Calculated properties

- Mo single atom + V_S(top) + V_S(bottom), nearest pair, in free-standing 1T-ZrS₂ monolayer, initial adsorption site, periodic layer of 46 atoms per supercell: HSE06+rVV10 on r²SCAN+rVV10 geometries ε_HOMO relative to E_vac on the atom's side -5.42 eV, ε_LUMO relative to E_vac on the atom's side -4.89 eV
- one Sb atom on free-standing monolayer 1T-PtS2 with one S vacancy in the upper face, where it lands from above, in a periodic sheet of 47 atoms: r²SCAN+rVV10 ε_HOMO relative to E_vac on the atom's side -6.06 eV, ε_LUMO relative to E_vac on the atom's side -5.80 eV
- single Y atom on suspended single-layer 1H-WS₂ with one V_S in the top face, adsorbed from above, 80-atom sheet supercell: HSE06+rVV10 on r²SCAN+rVV10 geometries ε_HOMO relative to E_vac on the atom's side -4.99 eV, ε_LUMO relative to E_vac on the atom's side -4.02 eV
- Ga (single atom) / free-standing pristine 1L 1T-HfS₂, initial adsorption site, periodic layer of 48 atoms per supercell: r²SCAN+rVV10 (remark: the spin state depends on the k-mesh) ε_HOMO relative to E_vac on the atom's side -4.84 eV, ε_LUMO relative to E_vac on the atom's side -4.77 eV
- one V atom on a free-standing octahedral (1T) HfS₂ monolayer missing one S atom from its upper face, adsorbed from above, 47-atom sheet supercell: HSE06+rVV10 on r²SCAN+rVV10 geometries (remark: the spin state depends on the k-mesh) ε_HOMO relative to E_vac on the atom's side -4.77 eV, ε_LUMO relative to E_vac on the atom's side -4.45 eV
- Ir adatom on free-standing single-layer hexagonal BN with an SW defect, adsorbed from above, 72-atom sheet supercell: r²SCAN+rVV10 (remark: the atom heals the defect) ε_HOMO relative to E_vac on the atom's side -4.93 eV, ε_LUMO relative to E_vac on the atom's side -3.76 eV
- single Fe atom on suspended single-layer 1H-WSe₂ with one V_Se in the top face, adsorbed from above, 80-atom sheet supercell: r²SCAN+rVV10 ε_HOMO relative to E_vac on the atom's side -4.41 eV, ε_LUMO relative to E_vac on the atom's side -3.97 eV
- single Pd atom on free-standing monolayer 1H-MoSe₂ with one Se of the top layer substituted by O, adsorbed from above, 81-atom sheet supercell: r²SCAN+rVV10 ε_HOMO relative to E_vac on the atom's side -5.29 eV, ε_LUMO relative to E_vac on the atom's side -3.96 eV
- one Na atom on free-standing monolayer 1H-MoS2 with one S vacancy in the upper face, at 4% biaxial tension, where it lands from above, in a periodic sheet of 80 atoms: HSE06+rVV10 on r²SCAN+rVV10 geometries ε_HOMO relative to E_vac on the atom's side -5.73 eV, ε_LUMO relative to E_vac on the atom's side -4.57 eV
- Bi single atom + 2 V_Se (adjacent, both top layer) in free-standing 1H-WSe₂ monolayer, adsorbed from above, 79-atom sheet supercell: HSE06+rVV10 on r²SCAN+rVV10 geometries ε_HOMO relative to E_vac on the atom's side -5.45 eV, ε_LUMO relative to E_vac on the atom's side -4.81 eV
- single Rh atom on freestanding monolayer 1H-MoS₂ with a V_Mo defect, initial adsorption site, periodic layer of 80 atoms per supercell: HSE06+rVV10 on r²SCAN+rVV10 geometries ε_HOMO relative to E_vac on the atom's side -5.80 eV, ε_LUMO relative to E_vac on the atom's side -4.84 eV
- single Zn atom on suspended single-layer 1H-MoSe₂ with one V_Se in the top face, adsorbed from above, 80-atom sheet supercell: r²SCAN+rVV10 ε_HOMO relative to E_vac on the atom's side -5.22 eV, ε_LUMO relative to E_vac on the atom's side -4.40 eV
- single Bi atom on a pristine 2D GaS sheet, one monolayer thick and freestanding, initial adsorption site, periodic layer of 64 atoms per supercell: r²SCAN+rVV10 ε_HOMO relative to E_vac on the atom's side -5.35 eV, ε_LUMO relative to E_vac on the atom's side -3.69 eV
- single Ca adatom on freestanding single-layer h-BN with an N-centred tetravacancy (central N and its three neighbours removed), initial adsorption site, periodic layer of 68 atoms per supercell: HSE06+rVV10 on r²SCAN+rVV10 geometries ε_HOMO relative to E_vac on the atom's side -6.46 eV, ε_LUMO relative to E_vac on the atom's side -5.69 eV
- one Li atom on free-standing monolayer 1H-MoS2 with two S vacancies, one in each face and as close as they can be, where it lands, in a periodic sheet of 79 atoms: HSE06+rVV10 on r²SCAN+rVV10 geometries ε_HOMO relative to E_vac on the atom's side -5.39 eV, ε_LUMO relative to E_vac on the atom's side -4.17 eV
- one V atom on free-standing monolayer 1T-HfSe2 with two Se vacancies, one in each face and as close as they can be, where it lands, in a periodic sheet of 46 atoms: r²SCAN+rVV10 (remark: the spin state depends on the k-mesh) ε_HOMO relative to E_vac on the atom's side -4.73 eV, ε_LUMO relative to E_vac on the atom's side -4.59 eV